Computed values

DFT-r2SCAN run on Ca2Sc2O5 (P21/m) finished: volume = 12.2 Å³/atom
DFT-r2SCAN run on BaNb5O8 (P4/m) finished: volume = 12.9 Å³/atom
r2SCAN+rVV10 run on NiAs-type TiAs (P63/mmc), no spin finished: volume = 17.5 Å³/atom
DFT-r2SCAN run on Mn2Tl3As2 (I4/mmm) finished: volume = 24.3 Å³/atom
DFT-r2SCAN run on Mo3Ge2 (P4132) finished: volume = 15.3 Å³/atom
DFT-r2SCAN run on ZnHfRuO6 (P321) finished: volume = 11.1 Å³/atom
DFT-r2SCAN run on MnPd4 (I4/m) finished: volume = 14.9 Å³/atom
DFT-r2SCAN run on CoPdGe2 (P21/m) finished: volume = 14.5 Å³/atom